Compound & Space group & Case & Theory & Volume change [%] \\
\hline
Pb5C3Ge2 & No. 160 & at 3 GPa & PBE & -5.929 \\
ZrMoN2 & R-3m & at 10 GPa & r²SCAN & -3.126 \\
Rb6BiAs & P4/mmm & at 1.5 GPa & PBE & -10.71 \\
ScAlO3 & No. 167 & at 5 GPa & PBEsol & -2.347 \\